ZrC in Fm-3m, Sc migration by the vacancy mechanism, on Zr's site, paired with a vacancy of Zr / RPBE on r2SCAN geometries (remark: not checked against measurements) / vacancy–solute binding energy, positive for attraction 0.84 eV
WC in No. 187, Sb diffusion via vacancies, replacing carbon, with a carbon-site vacancy as its partner / RPBE on r2SCAN geometries (remark: not checked against measurements) / vacancy–solute binding energy, positive for attraction 0.25 eV